Computed values

With PET-OMAD-S (machine-learned potential), we obtain for the Cu-Cd-Sn compound Cu2Cd3Sn (#65) a min. optical phonon freq. at Γ (imag. as negative) of 37.22 1/cm.
With RPA@r²SCAN, we obtain for CaZrP2O8 (#12) a ΔEf of -2.99 eV atom⁻¹.
With r²SCAN+D3(BJ), we obtain for C10H6Cl2N2S2 (P-1) (at 1 GPa) a calculated minimum direct energy gap of 2.537 eV.
With DFT-PBEsol, we obtain for the Hf-Ag-Cu-Al compound HfAgCuAl (#216) (remark: without LO-TO splitting) a maximum zone-center phonon frequency (no LO-TO splitting) of 235 1/cm.
Calculations on AgScS2 (P3m1) with RPA@r²SCAN yield a ΔEf of -1.47 eV atom⁻¹.
With PET-OMat-S (machine-learned potential), we obtain for In2Ga3AlAs6 (P1) (C2 order with 43% unlike pairs) a relative energy E_rel (reference: C222 ordering) of -0.528 meV per atom.
Calculations on TiZr2C2 (titanium zirconium carbide) (#71) with GAM yield a volume per atom of 14.3 Å³ per atom.
Calculations on CdZnTiSe4 (cadmium zinc titanium selenide) (#82) with PET-OMat-S (machine-learned potential) yield a B0 of 25 GPa.
With DFT-r2SCAN, we obtain for BaHgPb (P63/mmc) a density ρ of 8.469 g/cm³, a mean nearest-neighbour (NN) spacing of 3.212 Å, a lattice parameter along the a axis of 5.067 Å, a unit cell dimension c of 9.615 Å and a ⟨dNN⟩ (Pb site, 3-fold coordination) of 2.925 Å.
Calculations on SmSnO (samarium tin oxide) (#129) with MACE-MPA-0 (machine-learned potential) yield a min. optical phonon freq. at Γ (imag. as negative) of 33.87 1/cm.
Calculations on Na2Li2SeTe (#99) with DFT-PBEsol yield an electron effective mass m* of 0.25 m0.
Calculations on Ti12AlSi5C6 (#189) with DFT-r2SCAN yield a calculated band gap Eg of 0.00 eV.
Calculations on the Hf-V-Co compound Hf3VCo4 (#123) with N12 yield a ΔEf of -0.30 eV atom⁻¹.
Calculations on CH4N2Te (#62) with DD-RSH-CAM yield a calculated minimum direct energy gap of 5.006 eV.
Calculations on a sheet of TiS2 (titanium sulfide) (in-plane strain: +3%, biaxial) with GFN1-xTB (tight binding) yield a calculated minimum direct energy gap of 0.602 eV.
Calculations on Ir3Al3Si (iridium aluminum silicide) (#166) with PET-OMat-S (machine-learned potential) (remark: without LO-TO splitting) yield a maximum zone-center phonon frequency (no LO-TO splitting) of 385 1/cm.
With rev-vdW-DF2, we obtain for Hf2TiSSe5 (#156) (under biaxial strain of +1.5% in the (0001) plane, other dimensions fixed) an electronic density of states near the Fermi level (within about 0.2 eV) of 0.129 states/eV per atom, an elastic strain energy of 4.159 meV per atom and a direction-averaged in-plane stress σip (positive for tension) of 1.982 GPa.
Calculations on CaY2Au2AgIn3 (#46) with HISS yield a calculated band gap Eg of 0.00 eV.
Calculations on CaBiF6 (calcium bismuth fluoride) (#12) with MS-PBEl (remark: doubtful: it includes the strain energy of another functional's geometry) yield a ΔEf of -2.52 eV atom⁻¹.
Calculations on the Au-Ag compound AuAg5 (#12) (under 16 GPa pressure) with DFT (LDA) yield an electronic density of states near the Fermi level (within about 0.2 eV) of 0.239 states/eV per atom.
Calculations on the Rh-Fe compound Rh4Fe (#166) with HSEsol yield a net spin moment of 0.88 μB/atom.
Calculations on C16H11ClO (#1) (uniaxial strain ∥ [010]: +1.5%) with HSE06+D3(BJ) (remark: doubtful: the cell may not be fully relaxed) yield an electron effective mass m* of 5.59 m0.
Calculations on the Ta-Cu compound Ta3Cu4 (#139) with DFT-r2SCAN yield a ΔEf of 0.08 eV atom⁻¹.
Calculations on InB2N3 (#176) with optB88-vdW yield a volume per atom of 11.3 Å³ per atom.